Relaxed structures from a DFT study of the etch step (*C)3SiF + F(g) → (*C)2SiF2 + *C• (F• breaking the Si-C back bond, from the Si side) on 4H-SiC(0001), with one F on each top Si atom

They can include metastable forms and reference structures, such as a clean host or a free molecule. Learned potentials proposed many of the starting structures, and made any amorphous part.

A slab (C48F12H12Si48), relaxed in r2SCAN+rVV10 with the first 36 atoms held:
120
Lattice="10.6518 0 0 -5.3259 9.2248 0 0 0 25" pbc="T T F"
H 0 0 6
H 5.326 0 6
H 2.663 1.537 6
H 7.989 1.537 6
H 0 3.075 6
H 5.326 3.075 6
H -2.663 4.612 6
H 2.663 4.612 6
H 0 6.15 6
H 5.326 6.15 6
H -2.663 7.687 6
H 2.663 7.687 6
C 0 0 7.098
C 5.326 0 7.098
C 2.663 1.537 7.098
C 7.989 1.537 7.098
C 0 3.075 7.098
C 5.326 3.075 7.098
C -2.663 4.612 7.098
C 2.663 4.612 7.098
C 0 6.15 7.098
C 5.326 6.15 7.098
C -2.663 7.687 7.098
C 2.663 7.687 7.098
Si 3.551 0 7.729
Si 8.877 0 7.729
Si 0.888 1.537 7.729
Si 6.214 1.537 7.729
Si -1.775 3.075 7.729
Si 3.551 3.075 7.729
Si 0.888 4.612 7.729
Si 6.213 4.612 7.729
Si -1.775 6.15 7.729
Si 3.551 6.15 7.729
Si -4.438 7.687 7.729
Si 0.888 7.687 7.729
C 3.551 0 9.616
C 8.876 0 9.616
C 0.888 1.537 9.616
C 6.214 1.538 9.616
C -1.775 3.075 9.616
C 3.551 3.075 9.616
C 0.888 4.612 9.616
C 6.214 4.612 9.616
C -1.775 6.15 9.616
C 3.551 6.15 9.616
C -4.438 7.687 9.616
C 0.888 7.687 9.616
Si 0 0 10.246
Si 5.326 0 10.246
Si 2.663 1.537 10.246
Si 7.989 1.537 10.246
Si 0 3.075 10.246
Si 5.326 3.075 10.246
Si -2.663 4.612 10.246
Si 2.663 4.612 10.246
Si 0 6.15 10.246
Si 5.326 6.15 10.246
Si -2.663 7.687 10.246
Si 2.663 7.687 10.246
C 0 0 12.129
C 5.326 0 12.129
C 2.663 1.537 12.129
C 7.989 1.537 12.129
C 0 3.075 12.129
C 5.326 3.075 12.129
C -2.663 4.612 12.129
C 2.663 4.612 12.129
C 0 6.15 12.129
C 5.326 6.15 12.129
C -2.663 7.687 12.129
C 2.663 7.687 12.129
Si 1.775 0 12.764
Si 7.101 0 12.765
Si -0.888 1.537 12.765
Si 4.438 1.537 12.764
Si 1.775 3.075 12.764
Si 7.101 3.075 12.764
Si -0.888 4.612 12.764
Si 4.438 4.612 12.764
Si -3.55 6.149 12.764
Si 1.775 6.15 12.764
Si -0.888 7.687 12.764
Si 4.439 7.687 12.764
C 1.775 -0.001 14.657
C 7.101 0 14.657
C -0.888 1.537 14.657
C 4.438 1.538 14.656
C 1.775 3.075 14.656
C 7.102 3.075 14.657
C -0.887 4.612 14.657
C 4.438 4.612 14.657
C -3.55 6.15 14.657
C 1.775 6.15 14.657
C -0.888 7.687 14.657
C 4.438 7.687 14.657
Si 0 -0.001 15.258
Si 5.326 0 15.258
Si 2.663 1.537 15.258
Si 7.989 1.538 15.259
Si 0 3.075 15.258
Si 5.326 3.075 15.258
Si -2.663 4.613 15.259
Si 2.663 4.612 15.259
Si 0 6.15 15.259
Si 5.326 6.149 15.258
Si -2.663 7.687 15.258
Si 2.663 7.687 15.258
F 5.326 0.001 16.839
F 2.662 1.538 16.839
F 7.988 1.538 16.84
F 0.001 3.075 16.839
F 5.326 3.074 16.839
F -2.663 4.613 16.84
F 2.662 4.612 16.839
F 5.326 6.15 16.839
F 0 6.15 16.84
F -2.663 7.687 16.839
F 2.663 7.687 16.84
F -5.325 9.223 16.839

A slab (C48F13H12Si48, net moment 1 μB), relaxed in r2SCAN+rVV10 with the first 36 atoms held:
121
Lattice="10.6518 0 0 -5.3259 9.2248 0 0 0 25" pbc="T T F"
H 0 0 6
H 5.326 0 6
H 2.663 1.537 6
H 7.989 1.537 6
H 0 3.075 6
H 5.326 3.075 6
H -2.663 4.612 6
H 2.663 4.612 6
H 0 6.15 6
H 5.326 6.15 6
H -2.663 7.687 6
H 2.663 7.687 6
C 0 0 7.098
C 5.326 0 7.098
C 2.663 1.537 7.098
C 7.989 1.537 7.098
C 0 3.075 7.098
C 5.326 3.075 7.098
C -2.663 4.612 7.098
C 2.663 4.612 7.098
C 0 6.15 7.098
C 5.326 6.15 7.098
C -2.663 7.687 7.098
C 2.663 7.687 7.098
Si 3.551 0 7.729
Si 8.877 0 7.729
Si 0.888 1.537 7.729
Si 6.214 1.537 7.729
Si -1.775 3.075 7.729
Si 3.551 3.075 7.729
Si 0.888 4.612 7.729
Si 6.213 4.612 7.729
Si -1.775 6.15 7.729
Si 3.551 6.15 7.729
Si -4.438 7.687 7.729
Si 0.888 7.687 7.729
C 3.551 0 9.617
C 8.877 0 9.617
C 0.888 1.537 9.616
C 6.214 1.537 9.617
C -1.775 3.075 9.617
C 3.551 3.075 9.616
C 0.888 4.612 9.617
C 6.214 4.612 9.616
C -1.775 6.15 9.616
C 3.551 6.15 9.617
C -4.438 7.687 9.617
C 0.888 7.687 9.617
Si 0 0 10.246
Si 5.326 0 10.246
Si 2.663 1.538 10.246
Si 7.989 1.537 10.246
Si 0 3.075 10.246
Si 5.326 3.075 10.246
Si -2.663 4.612 10.246
Si 2.663 4.612 10.246
Si 0 6.15 10.246
Si 5.326 6.15 10.246
Si -2.663 7.687 10.246
Si 2.663 7.687 10.246
C 0 0 12.129
C 5.326 0 12.129
C 2.663 1.538 12.129
C 7.989 1.537 12.129
C 0 3.075 12.129
C 5.326 3.075 12.129
C -2.663 4.612 12.129
C 2.663 4.612 12.129
C 0 6.15 12.129
C 5.326 6.15 12.129
C -2.663 7.687 12.129
C 2.663 7.687 12.129
Si 1.776 0 12.764
Si 7.101 0 12.765
Si -0.888 1.537 12.765
Si 4.438 1.537 12.764
Si 1.775 3.075 12.764
Si 7.101 3.075 12.763
Si -0.887 4.612 12.764
Si 4.438 4.612 12.764
Si 1.775 6.15 12.765
Si -3.551 6.15 12.764
Si -0.888 7.687 12.764
Si 4.438 7.687 12.764
C 1.776 0 14.655
C 7.101 0.001 14.658
C -0.888 1.537 14.658
C 4.438 1.537 14.657
C 1.775 3.075 14.657
C 7.101 3.075 14.655
C -0.888 4.612 14.655
C 4.438 4.612 14.657
C 1.775 6.15 14.657
C -3.551 6.15 14.656
C -0.887 7.687 14.657
C 4.438 7.687 14.656
Si 5.326 0 15.259
Si 2.662 1.537 15.258
Si 7.988 1.539 15.258
Si 0 3.075 15.259
Si 5.326 3.075 15.258
Si -2.663 4.613 15.256
Si 2.663 4.612 15.259
Si -0.001 6.149 15.259
Si 5.326 6.15 15.258
Si -2.663 7.688 15.258
Si 2.663 7.687 15.258
Si -5.324 9.223 15.258
F 5.327 0 16.84
F 2.66 1.536 16.839
F 7.986 1.546 16.841
F -0.002 3.076 16.84
F 5.329 3.074 16.839
F -2.662 4.612 16.837
F 2.663 4.611 16.84
F -0.004 6.146 16.84
F 5.325 6.151 16.839
F -2.664 7.688 16.839
F 2.664 7.686 16.839
F -5.318 9.218 16.838
F 7.391 2.977 19.054

A slab (C48F13H12Si48, net moment 1 μB), relaxed in r2SCAN+rVV10 with the first 36 atoms held:
121
Lattice="10.6518 0 0 -5.3259 9.2248 0 0 0 25" pbc="T T F"
H 0 0 6
H 5.326 0 6
H 2.663 1.537 6
H 7.989 1.537 6
H 0 3.075 6
H 5.326 3.075 6
H -2.663 4.612 6
H 2.663 4.612 6
H 0 6.15 6
H 5.326 6.15 6
H -2.663 7.687 6
H 2.663 7.687 6
C 0 0 7.098
C 5.326 0 7.098
C 2.663 1.537 7.098
C 7.989 1.537 7.098
C 0 3.075 7.098
C 5.326 3.075 7.098
C -2.663 4.612 7.098
C 2.663 4.612 7.098
C 0 6.15 7.098
C 5.326 6.15 7.098
C -2.663 7.687 7.098
C 2.663 7.687 7.098
Si 3.551 0 7.729
Si 8.877 0 7.729
Si 0.888 1.537 7.729
Si 6.214 1.537 7.729
Si -1.775 3.075 7.729
Si 3.551 3.075 7.729
Si 0.888 4.612 7.729
Si 6.213 4.612 7.729
Si -1.775 6.15 7.729
Si 3.551 6.15 7.729
Si -4.438 7.687 7.729
Si 0.888 7.687 7.729
C 3.551 0 9.616
C 8.877 0 9.617
C 0.888 1.537 9.616
C 6.214 1.537 9.616
C -1.775 3.075 9.616
C 3.551 3.075 9.617
C 0.888 4.612 9.616
C 6.213 4.612 9.616
C -1.775 6.15 9.616
C 3.551 6.15 9.616
C -4.438 7.687 9.617
C 0.888 7.687 9.616
Si 0 0 10.246
Si 5.326 0 10.246
Si 2.663 1.537 10.246
Si 7.989 1.538 10.246
Si 0 3.075 10.246
Si 5.326 3.075 10.246
Si -2.663 4.612 10.246
Si 2.663 4.612 10.246
Si 0 6.15 10.246
Si 5.326 6.15 10.246
Si -2.663 7.687 10.246
Si 2.663 7.687 10.246
C 0 0 12.129
C 5.326 0 12.129
C 2.663 1.537 12.129
C 7.989 1.538 12.129
C 0 3.075 12.129
C 5.326 3.075 12.129
C -2.663 4.612 12.129
C 2.663 4.612 12.129
C 0 6.15 12.129
C 5.326 6.15 12.129
C -2.663 7.687 12.129
C 2.663 7.687 12.129
Si 1.775 0 12.765
Si 7.101 0 12.764
Si -0.888 1.538 12.764
Si 4.438 1.538 12.764
Si 1.775 3.075 12.764
Si 7.101 3.075 12.764
Si -0.888 4.612 12.763
Si 4.438 4.612 12.764
Si 1.776 6.15 12.764
Si -3.551 6.15 12.764
Si -0.888 7.687 12.764
Si 4.438 7.687 12.764
C 1.776 0 14.657
C 7.101 0 14.656
C -0.888 1.538 14.656
C 4.438 1.538 14.656
C 1.775 3.075 14.657
C 7.101 3.075 14.656
C -0.888 4.612 14.656
C 4.438 4.613 14.657
C -3.551 6.15 14.657
C 1.775 6.15 14.657
C -0.887 7.687 14.656
C 4.438 7.687 14.657
Si 0 0 15.259
Si 5.326 0.001 15.258
Si 2.663 1.537 15.259
Si 7.989 1.538 15.258
Si 0 3.075 15.258
Si 5.326 3.075 15.258
Si -2.663 4.612 15.258
Si 2.663 4.612 15.259
Si 0 6.149 15.255
Si 5.326 6.15 15.259
Si -2.663 7.687 15.259
Si 2.663 7.688 15.259
F 0 0.001 16.84
F 5.324 0.001 16.838
F 2.664 1.536 16.84
F 7.989 1.538 16.839
F -0.002 3.075 16.839
F 5.327 3.075 16.839
F -2.662 4.612 16.839
F 2.663 4.613 16.84
F -0.004 6.142 16.839
F 5.326 6.151 16.84
F -2.661 7.686 16.84
F 2.661 7.686 16.839
F 0.465 7.247 19.03

A slab (C48F13H12Si48, net moment 1 μB), relaxed in r2SCAN+rVV10 with the first 36 atoms held:
121
Lattice="10.6518 0 0 -5.3259 9.2248 0 0 0 25" pbc="T T F"
H 0 0 6
H 5.326 0 6
H 2.663 1.537 6
H 7.989 1.537 6
H 0 3.075 6
H 5.326 3.075 6
H -2.663 4.612 6
H 2.663 4.612 6
H 0 6.15 6
H 5.326 6.15 6
H -2.663 7.687 6
H 2.663 7.687 6
C 0 0 7.098
C 5.326 0 7.098
C 2.663 1.537 7.098
C 7.989 1.537 7.098
C 0 3.075 7.098
C 5.326 3.075 7.098
C -2.663 4.612 7.098
C 2.663 4.612 7.098
C 0 6.15 7.098
C 5.326 6.15 7.098
C -2.663 7.687 7.098
C 2.663 7.687 7.098
Si 3.551 0 7.729
Si 8.877 0 7.729
Si 0.888 1.537 7.729
Si 6.214 1.537 7.729
Si -1.775 3.075 7.729
Si 3.551 3.075 7.729
Si 0.888 4.612 7.729
Si 6.213 4.612 7.729
Si -1.775 6.15 7.729
Si 3.551 6.15 7.729
Si -4.438 7.687 7.729
Si 0.888 7.687 7.729
C 3.551 0 9.616
C 8.877 0 9.617
C 0.888 1.537 9.616
C 6.214 1.537 9.617
C -1.775 3.075 9.617
C 3.551 3.075 9.616
C 0.888 4.612 9.617
C 6.214 4.612 9.616
C -1.775 6.15 9.617
C 3.551 6.15 9.616
C -4.438 7.687 9.617
C 0.888 7.687 9.617
Si 0 0 10.246
Si 5.326 0 10.246
Si 2.663 1.537 10.246
Si 7.989 1.537 10.246
Si 0 3.075 10.246
Si 5.326 3.075 10.246
Si -2.663 4.612 10.246
Si 2.663 4.612 10.246
Si 0 6.15 10.246
Si 5.326 6.15 10.246
Si -2.663 7.687 10.246
Si 2.663 7.687 10.246
C 0 0 12.129
C 5.326 0 12.129
C 2.663 1.537 12.128
C 7.989 1.537 12.129
C 0 3.075 12.129
C 5.326 3.075 12.129
C -2.663 4.612 12.129
C 2.663 4.613 12.129
C 0 6.15 12.129
C 5.326 6.15 12.129
C -2.663 7.687 12.129
C 2.663 7.687 12.129
Si 1.775 0 12.764
Si 7.101 0 12.765
Si -0.887 1.537 12.765
Si 4.438 1.537 12.764
Si 1.776 3.075 12.763
Si 7.101 3.075 12.764
Si -0.888 4.612 12.764
Si 4.438 4.612 12.765
Si 1.775 6.15 12.765
Si -3.551 6.15 12.764
Si -0.888 7.687 12.765
Si 4.438 7.687 12.764
C 1.775 0 14.656
C 7.101 0 14.657
C -0.887 1.537 14.657
C 4.439 1.538 14.657
C 1.776 3.075 14.654
C 7.102 3.075 14.656
C -0.888 4.612 14.657
C 4.438 4.613 14.658
C 1.775 6.15 14.657
C -3.551 6.15 14.656
C -0.888 7.687 14.657
C 4.438 7.687 14.655
Si 5.326 0 15.259
Si 2.663 1.538 15.258
Si 7.99 1.538 15.259
Si 0.002 3.074 15.258
Si 5.327 3.075 15.259
Si -2.663 4.613 15.254
Si 2.662 4.612 15.26
Si 0 6.15 15.26
Si 5.325 6.15 15.258
Si -2.663 7.688 15.259
Si 2.663 7.687 15.259
Si -5.326 9.223 15.257
F 5.325 0 16.84
F 2.663 1.538 16.839
F 7.99 1.542 16.84
F 0.007 3.076 16.838
F 5.331 3.076 16.839
F 2.654 4.608 16.841
F 7.979 4.621 16.839
F -0.002 6.149 16.84
F 5.322 6.152 16.839
F -2.664 7.689 16.839
F 2.664 7.687 16.839
F 5.328 9.215 16.838
F -1.81 3.826 18.991

A slab (C48F13H12Si48, net moment 1 μB), relaxed in r2SCAN+rVV10 with the first 36 atoms held:
121
Lattice="10.6518 0 0 -5.3259 9.2248 0 0 0 25" pbc="T T F"
H 0 0 6
H 5.326 0 6
H 2.663 1.537 6
H 7.989 1.537 6
H 0 3.075 6
H 5.326 3.075 6
H -2.663 4.612 6
H 2.663 4.612 6
H 0 6.15 6
H 5.326 6.15 6
H -2.663 7.687 6
H 2.663 7.687 6
C 0 0 7.098
C 5.326 0 7.098
C 2.663 1.537 7.098
C 7.989 1.537 7.098
C 0 3.075 7.098
C 5.326 3.075 7.098
C -2.663 4.612 7.098
C 2.663 4.612 7.098
C 0 6.15 7.098
C 5.326 6.15 7.098
C -2.663 7.687 7.098
C 2.663 7.687 7.098
Si 3.551 0 7.729
Si 8.877 0 7.729
Si 0.888 1.537 7.729
Si 6.214 1.537 7.729
Si -1.775 3.075 7.729
Si 3.551 3.075 7.729
Si 0.888 4.612 7.729
Si 6.213 4.612 7.729
Si -1.775 6.15 7.729
Si 3.551 6.15 7.729
Si -4.438 7.687 7.729
Si 0.888 7.687 7.729
C 3.551 0 9.617
C 8.877 0 9.616
C 0.888 1.537 9.616
C 6.214 1.537 9.616
C -1.775 3.075 9.617
C 3.551 3.075 9.616
C 0.888 4.612 9.616
C 6.214 4.612 9.617
C -1.775 6.15 9.617
C 3.551 6.15 9.617
C -4.438 7.687 9.616
C 0.888 7.687 9.617
Si 0 0 10.246
Si 5.326 0 10.246
Si 2.663 1.537 10.246
Si 7.989 1.537 10.246
Si 0 3.075 10.246
Si 5.326 3.075 10.246
Si -2.663 4.612 10.246
Si 2.663 4.612 10.246
Si 0 6.15 10.246
Si 5.326 6.15 10.246
Si -2.663 7.687 10.246
Si 2.663 7.687 10.246
C 0 0 12.129
C 5.326 0 12.129
C 2.663 1.537 12.129
C 7.989 1.537 12.129
C 0 3.075 12.129
C 5.326 3.075 12.129
C -2.663 4.612 12.129
C 2.663 4.612 12.129
C 0 6.15 12.129
C 5.326 6.15 12.129
C -2.663 7.687 12.129
C 2.663 7.687 12.129
Si 1.775 0 12.764
Si 7.101 0 12.764
Si -0.887 1.537 12.764
Si 4.438 1.537 12.764
Si 1.776 3.075 12.764
Si 7.101 3.075 12.763
Si -0.887 4.612 12.763
Si 4.438 4.612 12.764
Si -3.551 6.15 12.763
Si 1.775 6.15 12.764
Si -0.887 7.687 12.765
Si 4.438 7.687 12.764
C 1.775 0 14.656
C 7.101 0 14.656
C -0.887 1.537 14.656
C 4.439 1.537 14.657
C 1.776 3.075 14.656
C 7.101 3.075 14.657
C -0.887 4.612 14.657
C 4.438 4.612 14.657
C 1.775 6.15 14.657
C -3.551 6.151 14.657
C -0.887 7.687 14.657
C 4.439 7.687 14.656
Si 0 0 15.259
Si 5.326 0 15.259
Si 2.663 1.537 15.258
Si 7.99 1.537 15.258
Si 0.001 3.074 15.258
Si 5.326 3.075 15.259
Si -2.663 4.612 15.254
Si 2.663 4.612 15.259
Si 0 6.15 15.259
Si 5.325 6.15 15.259
Si -2.663 7.688 15.259
Si 2.663 7.687 15.259
F 5.327 0 16.839
F 2.663 1.538 16.839
F 7.988 1.536 16.838
F 0.002 3.074 16.838
F 5.328 3.076 16.84
F -2.667 4.62 16.839
F 2.662 4.611 16.839
F -0.002 6.149 16.84
F 5.324 6.151 16.84
F -2.663 7.691 16.84
F 2.663 7.687 16.839
F -5.324 9.224 16.839
F 8.589 3.553 18.958

A slab (C48F13H12Si48, net moment 1 μB), relaxed in r2SCAN+rVV10 with the first 36 atoms held:
121
Lattice="10.6518 0 0 -5.3259 9.2248 0 0 0 25" pbc="T T F"
H 0 0 6
H 5.326 0 6
H 2.663 1.537 6
H 7.989 1.537 6
H 0 3.075 6
H 5.326 3.075 6
H -2.663 4.612 6
H 2.663 4.612 6
H 0 6.15 6
H 5.326 6.15 6
H -2.663 7.687 6
H 2.663 7.687 6
C 0 0 7.098
C 5.326 0 7.098
C 2.663 1.537 7.098
C 7.989 1.537 7.098
C 0 3.075 7.098
C 5.326 3.075 7.098
C -2.663 4.612 7.098
C 2.663 4.612 7.098
C 0 6.15 7.098
C 5.326 6.15 7.098
C -2.663 7.687 7.098
C 2.663 7.687 7.098
Si 3.551 0 7.729
Si 8.877 0 7.729
Si 0.888 1.537 7.729
Si 6.214 1.537 7.729
Si -1.775 3.075 7.729
Si 3.551 3.075 7.729
Si 0.888 4.612 7.729
Si 6.213 4.612 7.729
Si -1.775 6.15 7.729
Si 3.551 6.15 7.729
Si -4.438 7.687 7.729
Si 0.888 7.687 7.729
C 3.552 0.002 9.606
C 8.874 0.002 9.619
C 0.887 1.541 9.619
C 6.216 1.536 9.619
C -1.777 3.077 9.624
C 3.558 3.076 9.617
C 0.887 4.609 9.619
C 6.217 4.612 9.62
C -1.777 6.147 9.62
C 3.549 6.15 9.606
C -4.439 7.689 9.613
C 0.883 7.682 9.617
Si -0.001 0.002 10.245
Si 2.667 1.538 10.237
Si 2.666 4.613 10.24
Si 5.321 6.15 10.234
Si -2.66 7.692 10.234
Si 2.661 7.684 10.237
Si -0.003 9.222 10.24
Si 7.989 1.541 10.257
Si -0.003 3.076 10.257
Si 5.335 3.074 10.254
Si -2.663 4.612 10.262
Si -0.004 6.142 10.254
C -0.001 0.001 12.128
C 2.671 1.538 12.113
C 7.99 1.542 12.149
C -0.005 3.076 12.149
C 5.343 3.074 12.145
C 2.67 4.614 12.118
C -0.008 6.135 12.145
C 5.314 6.15 12.106
C -2.657 7.698 12.106
C 2.659 7.68 12.113
C -0.005 9.22 12.118
C -2.665 4.616 12.166
Si 1.779 0.006 12.75
Si 1.788 3.074 12.742
Si -3.564 6.173 12.733
Si 4.432 7.687 12.75
Si 1.77 9.214 12.742
Si -0.885 1.533 12.786
Si 4.446 1.536 12.757
Si 7.114 3.082 12.817
Si -0.9 4.605 12.817
Si 4.445 4.611 12.759
Si 1.773 6.142 12.757
Si -0.89 7.681 12.759
C 1.779 0.031 14.637
C 4.459 1.532 14.647
C 1.82 3.07 14.611
C 1.77 6.129 14.647
C -3.685 6.383 14.56
C 4.409 7.699 14.637
C 1.757 9.184 14.611
C -0.881 1.525 14.694
C 7.119 3.042 14.737
C -0.868 4.58 14.737
C 4.453 4.606 14.653
C -0.889 7.671 14.653
Si 2.693 1.543 15.244
Si 2.677 4.603 15.244
Si 2.643 7.665 15.244
Si 0.001 9.208 15.244
Si 7.983 1.433 15.292
Si 0.093 3.027 15.292
Si 5.33 3.07 15.279
Si 0.002 6.144 15.279
Si 5.28 6.168 15.265
Si -2.656 7.736 15.265
Si -5.316 9.208 15.257
Si -2.437 4.221 15.679
F -3.065 5.309 16.644
F 7.883 1.118 16.839
F 2.728 1.536 16.822
F 0.416 2.957 16.839
F 2.68 4.603 16.824
F 5.197 6.199 16.84
F 2.632 7.631 16.822
F -2.641 7.823 16.84
F -5.293 9.168 16.837
F 0 9.205 16.824
F 5.309 3.082 16.862
F -1.914 3.315 16.884
F 0.002 6.168 16.862

A slab (C48F13H12Si48, net moment 1 μB), relaxed in r2SCAN+rVV10 with the first 36 atoms held:
121
Lattice="10.6518 0 0 -5.3259 9.2248 0 0 0 27.5" pbc="T T F"
H 0 0 6
H 5.326 0 6
H 2.663 1.537 6
H 7.989 1.537 6
H 0 3.075 6
H 5.326 3.075 6
H -2.663 4.612 6
H 2.663 4.612 6
H 0 6.15 6
H 5.326 6.15 6
H -2.663 7.687 6
H 2.663 7.687 6
C 0 0 7.098
C 5.326 0 7.098
C 2.663 1.537 7.098
C 7.989 1.537 7.098
C 0 3.075 7.098
C 5.326 3.075 7.098
C -2.663 4.612 7.098
C 2.663 4.612 7.098
C 0 6.15 7.098
C 5.326 6.15 7.098
C -2.663 7.687 7.098
C 2.663 7.687 7.098
Si 3.551 0 7.729
Si 8.877 0 7.729
Si 0.888 1.537 7.729
Si 6.214 1.537 7.729
Si -1.775 3.075 7.729
Si 3.551 3.075 7.729
Si 0.888 4.612 7.729
Si 6.213 4.612 7.729
Si -1.775 6.15 7.729
Si 3.551 6.15 7.729
Si -4.438 7.687 7.729
Si 0.888 7.687 7.729
C 3.551 0 9.617
C 8.877 0 9.617
C 0.888 1.537 9.616
C 6.214 1.537 9.617
C -1.775 3.075 9.617
C 3.551 3.075 9.616
C 0.888 4.612 9.617
C 6.214 4.612 9.616
C -1.775 6.15 9.616
C 3.551 6.15 9.617
C -4.438 7.687 9.617
C 0.888 7.687 9.617
Si 0 0 10.246
Si 5.326 0 10.246
Si 2.663 1.538 10.246
Si 7.989 1.537 10.246
Si 0 3.075 10.246
Si 5.326 3.075 10.246
Si -2.663 4.612 10.246
Si 2.663 4.612 10.246
Si 0 6.15 10.246
Si 5.326 6.15 10.246
Si -2.663 7.687 10.246
Si 2.663 7.687 10.246
C 0 0 12.129
C 5.326 0 12.129
C 2.663 1.538 12.129
C 7.989 1.537 12.129
C 0 3.075 12.129
C 5.326 3.075 12.129
C -2.663 4.612 12.129
C 2.663 4.612 12.129
C 0 6.15 12.129
C 5.326 6.15 12.129
C -2.663 7.687 12.129
C 2.663 7.687 12.129
Si 1.776 0 12.764
Si 7.101 0 12.765
Si -0.888 1.537 12.765
Si 4.438 1.537 12.764
Si 1.775 3.075 12.764
Si 7.101 3.075 12.763
Si -0.887 4.612 12.764
Si 4.438 4.612 12.764
Si 1.775 6.15 12.764
Si -3.551 6.15 12.764
Si -0.888 7.687 12.764
Si 4.438 7.687 12.764
C 1.776 0 14.655
C 7.101 0.001 14.658
C -0.888 1.537 14.658
C 4.438 1.537 14.657
C 1.775 3.075 14.657
C 7.101 3.075 14.655
C -0.888 4.612 14.656
C 4.438 4.612 14.657
C 1.775 6.15 14.657
C -3.551 6.15 14.656
C -0.887 7.687 14.657
C 4.438 7.687 14.656
Si 5.326 0 15.259
Si 2.662 1.537 15.258
Si 7.988 1.539 15.258
Si 0 3.075 15.259
Si 5.326 3.075 15.258
Si -2.663 4.613 15.256
Si 2.663 4.612 15.259
Si -0.001 6.149 15.259
Si 5.326 6.15 15.258
Si -2.663 7.688 15.258
Si 2.663 7.687 15.258
Si -5.324 9.223 15.258
F 5.327 0 16.84
F 2.66 1.536 16.839
F 7.986 1.546 16.841
F -0.002 3.076 16.84
F 5.329 3.074 16.839
F -2.662 4.612 16.837
F 2.663 4.611 16.84
F -0.004 6.146 16.84
F 5.325 6.151 16.839
F -2.664 7.688 16.839
F 2.664 7.686 16.839
F -5.318 9.218 16.838
F 7.39 2.978 19.054

A slab (C48F13H12Si48, net moment 1 μB), relaxed in r2SCAN+rVV10 with the first 36 atoms held:
121
Lattice="10.6518 0 0 -5.3259 9.2248 0 0 0 27.5" pbc="T T F"
H 0 0 6
H 5.326 0 6
H 2.663 1.537 6
H 7.989 1.537 6
H 0 3.075 6
H 5.326 3.075 6
H -2.663 4.612 6
H 2.663 4.612 6
H 0 6.15 6
H 5.326 6.15 6
H -2.663 7.687 6
H 2.663 7.687 6
C 0 0 7.098
C 5.326 0 7.098
C 2.663 1.537 7.098
C 7.989 1.537 7.098
C 0 3.075 7.098
C 5.326 3.075 7.098
C -2.663 4.612 7.098
C 2.663 4.612 7.098
C 0 6.15 7.098
C 5.326 6.15 7.098
C -2.663 7.687 7.098
C 2.663 7.687 7.098
Si 3.551 0 7.729
Si 8.877 0 7.729
Si 0.888 1.537 7.729
Si 6.214 1.537 7.729
Si -1.775 3.075 7.729
Si 3.551 3.075 7.729
Si 0.888 4.612 7.729
Si 6.213 4.612 7.729
Si -1.775 6.15 7.729
Si 3.551 6.15 7.729
Si -4.438 7.687 7.729
Si 0.888 7.687 7.729
C 3.551 0 9.617
C 8.877 0 9.617
C 0.888 1.537 9.616
C 6.214 1.537 9.616
C -1.775 3.075 9.616
C 3.551 3.075 9.616
C 0.888 4.612 9.616
C 6.214 4.612 9.616
C -1.775 6.15 9.616
C 3.551 6.15 9.616
C -4.438 7.687 9.617
C 0.888 7.687 9.616
Si 0 0 10.246
Si 5.326 0 10.246
Si 2.663 1.537 10.246
Si 7.989 1.537 10.246
Si 0 3.075 10.246
Si 5.326 3.075 10.246
Si -2.663 4.612 10.246
Si 2.663 4.612 10.246
Si 0 6.15 10.246
Si 5.326 6.15 10.246
Si -2.663 7.687 10.246
Si 2.663 7.687 10.246
C 0 0 12.129
C 5.326 0 12.129
C 2.663 1.537 12.129
C 7.989 1.538 12.129
C 0 3.075 12.129
C 5.326 3.075 12.129
C -2.663 4.612 12.129
C 2.663 4.612 12.129
C 0 6.15 12.129
C 5.326 6.15 12.129
C -2.663 7.687 12.129
C 2.663 7.687 12.129
Si 1.775 0 12.764
Si 7.101 0 12.764
Si -0.888 1.537 12.764
Si 4.438 1.538 12.764
Si 1.775 3.075 12.764
Si 7.101 3.075 12.764
Si -0.888 4.612 12.763
Si 4.438 4.612 12.764
Si -3.551 6.15 12.764
Si 1.775 6.15 12.764
Si -0.888 7.688 12.764
Si 4.438 7.687 12.764
C 1.775 0 14.657
C 7.101 0 14.657
C -0.888 1.537 14.656
C 4.438 1.538 14.656
C 1.775 3.075 14.657
C 7.101 3.075 14.656
C -0.888 4.612 14.656
C 4.438 4.613 14.657
C -3.55 6.15 14.657
C 1.775 6.15 14.656
C -0.887 7.687 14.657
C 4.438 7.687 14.657
Si 0 0 15.259
Si 5.326 0.001 15.258
Si 2.663 1.537 15.259
Si 7.989 1.538 15.259
Si 0 3.074 15.258
Si 5.326 3.075 15.258
Si -2.663 4.612 15.258
Si 2.663 4.612 15.259
Si 0 6.149 15.254
Si 5.326 6.15 15.259
Si -2.663 7.687 15.259
Si 2.663 7.688 15.259
F 0 0.001 16.839
F 5.325 0.001 16.838
F 2.664 1.537 16.839
F 7.99 1.539 16.839
F -0.001 3.075 16.839
F 5.326 3.075 16.839
F -2.663 4.612 16.839
F 2.662 4.614 16.84
F -0.005 6.139 16.838
F 5.326 6.15 16.84
F -2.66 7.686 16.84
F 2.662 7.686 16.839
F 0.491 7.21 18.997
